{"formula": "ordinary Al–O bond near the interface between the Al₂O₃ film and the Ge(001) surface", "case": "0.9 Å into the amorphous Al2O3 from interface 1, the upper (001) face of Ge against Al2O3, total charge 0, reaction: Al-O + HF → Al-F + H-O", "xc": "HISS", "remark": "one path at one site in one model; the end is hardly a minimum; not checked against measurements", "final-state energy on the reaction path, measured from the unreacted neutral site and isolated HF [eV]": 0.72}